DFT results

Q: What does PBEsol, on the structure from r2SCAN+U, of the electrons alone, at long wavelengths give for the gadolinium copper oxide Gd3CuO6 (P-1)?
A: The refractive index in PBEsol is 2.616 and the birefringence in PBEsol is 0.631.

Task: estimate the PBEsol, on the structure from r2SCANh, of the electrons alone, at long wavelengths result for BaB2S4 (Cc).
Answer: refractive index in PBEsol 2.222 and birefringence in PBEsol 0.172

Task: estimate the PBEsol, on the structure from r2SCAN+U, of the electrons alone, at long wavelengths result for γ-LiFeO2.
Answer: refractive index in PBEsol 3.818 and birefringence in PBEsol 0.916
When LiFeO2 (cubic, Fm-3m) is measured, the refractive index is 2.4 (single crystal, at 671 nm).

Q: What does PBEsol, on the structure from r2SCAN+U, of the electrons alone, at long wavelengths give for Sr2Cu(OH)6 (P2_1/c)?
A: The refractive index in PBEsol is 1.873 and the birefringence in PBEsol is 0.092.

Task: estimate the PBEsol, on the structure from r2SCAN+U, of the electrons alone, at long wavelengths result for the gadolinium mercury oxide Gd2HgO4 (C2/m).
Answer: refractive index in PBEsol 2.248 and birefringence in PBEsol 0.157

Q: What does PBEsol, on the structure from r2SCAN0, of the electrons alone, at long wavelengths give for spinel Lu2MgS4?
A: The refractive index in PBEsol is 2.381 and the birefringence in PBEsol is 0.000.